Computed values

## NbAl$_{3}$ (I4/mmm), Y dopant on an Al site (Y$_{\mathrm{Al}}$), most stable of the symmetry-inequivalent sites
PBEsol on r2SCAN geometries results
remark: not checked against measurements
solution energy of Y relative to bulk Y and bulk Al: 1.66 eV